Q: What does harmonic transition-state theory on rev-vdW-DF2 give for the decomposition of surface-bound BHOH to surface-bound BOH and hydrogen adatom on Mo(110) (remark: this method missed its lab check on barriers)?
A: The lg(k_fwd/s⁻¹) at 200 °C is 12.5, the lg(k_fwd/s⁻¹) at 300 °C is 12.6, the lg(k_fwd/s⁻¹) at 400 °C is 12.7 and the base-10 logarithm of the per-site reverse rate constant in s⁻¹ at 300 °C and unit coverages is 10.3.